r²SCAN with spin–orbit coupling gives beta-PtO2 a valence-band spin splitting of 0.00 meV, a linear spin-splitting coefficient for holes of 0.00 eV Å, an energy separation of the spin-split conduction bands of 0.00 meV and a coefficient α of the linear-in-k spin splitting in the conduction band of 0.00 eV Å.